dried amorphous SiO2, with strained, exposed Si and 1.4 free OH per nm², surface O atom (bonded to 2 Si, and to Al of the adsorbate; 1.9 Å below the adsorbate-free surface's top heavy atom) beside reacted AlMe3 (split into C2H6Al (on O) and CH3 (on Si)), coverage 0.69 per nm²; r2SCAN on r2SCAN+rVV10 geometries (remark: one small patch, and a learned potential made the glass; the surface is metastable, as it has a lower form; other products may be lower); Bader effective charge of oxygen in the ground state: -1.67 e; Bader charge on core-ionised O, counting the hole's positive charge: -0.97 e